DFT results

When Nb3AlN2 (P63/mmc) (-3% biaxial strain in the (0001) plane, other dimensions held) is calculated with r2SCAN, the mean distance to the nearest neighbour is 2.260 Å, the shortest distance from Nb to its first shell of neighbours is 2.153 Å and the longest distance from Nb to its first shell of neighbours is 2.180 Å.
We ran r2SCAN on CaO3Sn (#148) (shear strain of +2.25% between the [1-100] and [11-20] directions) and found that its mean distance to the nearest neighbour is 2.105 Å, its shortest distance from O to its first shell of neighbours is 2.055 Å and its longest distance from O to its first shell of neighbours is 2.474 Å.
We ran PBEsol on P3RbZn4 (#166) (lattice parameters set to KZn4P3 values) and found that its mean distance to the nearest neighbour is 2.471 Å and its mean distance from the Rb site to its 18 nearest neighbours is 3.643 Å.
We ran HSE06 on Cd3SSe3Zn (#156) (+1.5% uniaxial deformation along [1-100], cell otherwise fixed) and found that its mean distance to the nearest neighbour is 2.570 Å, its shortest distance from Cd to its first shell of neighbours is 2.557 Å and its longest distance from Cd to its first shell of neighbours is 2.660 Å.
When BaBrSbSr (#160) (lattice parameters set to BaSrSbI values) is calculated with HSE06, the mean distance to the nearest neighbour is 3.428 Å and the mean distance from the Br site to its 6 nearest neighbours is 3.672 Å.
When AlB2Fe2 MAB phase (uud state) is calculated with PBEsol, the mean distance to the nearest neighbour is 1.996 Å.
When Mg2Ta2O7 (C2/m) (-1.5% uniaxial strain along [100], other dimensions held) is calculated with r2SCAN, the mean distance to the nearest neighbour is 1.890 Å, the shortest distance from Mg to its first shell of neighbours is 1.995 Å and the longest distance from Mg to its first shell of neighbours is 2.246 Å.
When CrAs (I41md) (on the lattice of VAs) is calculated with r2SCAN, the mean distance to the nearest neighbour is 2.487 Å and the mean distance from the Cr site to its 6 nearest neighbours is 2.493 Å.
When Rh2Ni3 (Immm) (+1.5% biaxial strain in the (001) plane, other dimensions held) is calculated with PBEsol, the mean distance to the nearest neighbour is 2.536 Å, the shortest distance from Ni to its first shell of neighbours is 2.527 Å and the longest distance from Ni to its first shell of neighbours is 2.640 Å.
When GeSi5V3 (#107) (lattice parameters set to W3GeSi5 values) is calculated with r2SCAN, the mean distance to the nearest neighbour is 2.579 Å and the mean distance from the V site to its 10 nearest neighbours is 2.628 Å.
When O9PbSn2Sr3 (#164) (lattice parameters set to Ba3PbSn2O9 values) is calculated with HSE06, the mean distance to the nearest neighbour is 2.240 Å and the mean distance from the Sr site to its 12 nearest neighbours is 2.950 Å.
We ran PBEsol on CdGaGd (#194) (lattice parameters set to GdZnGa values) and found that its mean distance to the nearest neighbour is 2.718 Å and its mean distance from the Cd site to its 3 nearest neighbours is 2.528 Å.
When LiAu2Al (Fm-3m) is calculated with PBEsol, the mean distance to the nearest neighbour is 2.700 Å, the lattice constant a is 6.234 Å and the mean distance from the Li site to its 8 nearest neighbours is 2.700 Å.
We ran r2SCAN on GePb3SSe2Te (#12) (lattice parameters set to Pb3SnTeSSe2 values) and found that its mean distance to the nearest neighbour is 2.997 Å and its mean distance from the Ge site to its 6 nearest neighbours is 2.966 Å.
We ran r²SCAN+D3(BJ) on MoS6TiV (#156) (lattice parameters set to WTiMoS6 values) and found that its mean distance to the nearest neighbour is 2.393 Å and its mean distance from the V site to its 6 nearest neighbours is 2.367 Å.
We ran HSE06 on Na3Ba3Sb2Bi (P-62m) (+2.4% shear strain between [11-20] and [0001]) and found that its mean distance to the nearest neighbour is 3.374 Å, its shortest distance from Bi to its first shell of neighbours is 3.244 Å and its longest distance from Bi to its first shell of neighbours is 3.603 Å.
We ran r2SCAN on CaCu2O3 (Pmmn) (+1% biaxial strain in the (001) plane, other dimensions held) and found that its mean distance to the nearest neighbour is 1.930 Å, its shortest distance from O to its first shell of neighbours is 1.856 Å and its longest distance from O to its first shell of neighbours is 2.060 Å.
We ran HSE06 on beta-MoSi2 (P6222) (+3% uniaxial strain along [0001], other dimensions held) and found that its mean distance to the nearest neighbour is 2.602 Å, its shortest distance from Mo to its first shell of neighbours is 2.612 Å and its longest distance from Mo to its first shell of neighbours is 2.660 Å.
We ran HSE06 on Ba2O8Si3 (#12) (lattice parameters set to Sr2Si3O8 values) and found that its mean distance to the nearest neighbour is 1.834 Å and its mean distance from the Ba site to its 6 nearest neighbours is 2.519 Å.
We ran r2SCAN on HfV3CN2 (Imm2) (on the lattice of HfNb3CN2) and found that its mean distance to the nearest neighbour is 2.087 Å and its mean distance from the V site to its first shell of neighbours is 2.202 Å.
We ran PBEsol on Ti2TaMoRh2 (P4mm) (on the lattice of Ti2TaMoCu2) and found that its mean distance to the nearest neighbour is 2.572 Å and its mean distance from the Rh site to its first shell of neighbours is 2.778 Å.
When As2Hf3Sb2Zr (#164) (+3% (10-10) biaxial strain, out-of-plane dimension fixed) is calculated with r2SCAN, the mean distance to the nearest neighbour is 2.767 Å, the shortest distance from Sb to its first shell of neighbours is 2.976 Å and the longest distance from Sb to its first shell of neighbours is 3.038 Å.
When Ga3InN4 (#160) (shear strain of +1.5% between the [0001] and [1-100] directions) is calculated with r2SCAN, the mean distance to the nearest neighbour is 1.962 Å, the shortest distance from In to its first shell of neighbours is 2.084 Å and the longest distance from In to its first shell of neighbours is 2.173 Å.
When SeTi (#187) (lattice parameters set to ZrSe values) is calculated with PBEsol, the mean distance to the nearest neighbour is 2.721 Å and the mean distance from the Ti site to its 6 nearest neighbours is 2.721 Å.